- Pb<sub>2</sub>SSe [P3m1, trigonal], (11-20) facet, 6.3 Å thick: LDA (remark: doubtful: it includes the strain energy of another functional's geometry) surface energy per unit area 0.6 J/m2
- Ga4P3N [P-43m], neutral F interstitial, 32-atom cell: WC (remark: doubtful) density of states within about 0.4 eV of the Fermi energy 0.162 states/eV per atom